Calculated properties

Task: estimate the r²SCAN result for Lu5YN4 (R-3m).
Answer: energy of formation -1.61 eV per atom

Task: estimate the r²SCAN result for spinel MgGa$_{2}$O$_{4}$.
Answer: energy of formation -2.37 eV per atom

Task: estimate the r²SCAN result for trigonal Ag11 B4 Li2 Sc1 (P$\bar{3}$m1).
Answer: energy of formation -0.17 eV per atom

Q: What does r²SCAN give for NaScS2 (R-3m)?
A: The energy of formation is -2.02 eV per atom.

Task: estimate the r2SCAN+rVV10 result for monoclinic Cl5 Cs1 Hg2 (P2$_{1}$/m).
Answer: energy of formation -1.26 eV per atom

Task: estimate the r²SCAN result for orthorhombic B2 Ta1 V1 (Amm2).
Answer: energy of formation -0.87 eV per atom

Task: estimate the HSE06 result for trigonal Al6 O12 Te1 (P$\bar{3}$1c).
Answer: energy of formation -2.66 eV per atom

Q: What does r²SCAN give for NiO2 (Pnnm)?
A: The energy of formation is -0.79 eV per atom.

Q: What does r²SCAN give for orthorhombic As1 Cu1 Se1 (Pnma)?
A: The energy of formation is -0.17 eV per atom.

Q: What does r2SCAN+rVV10 give for cubic Hg1 Pt1 Sb1 (F$\bar{4}$3m)?
A: The energy of formation is -0.17 eV per atom.

Task: estimate the HSE06+D3 result for Na2CdSnTe4 (I-42m).
Answer: energy of formation -0.52 eV per atom

Task: estimate the r²SCAN result for Zr$_{2}$CS MAX phase.
Answer: energy of formation -1.55 eV per atom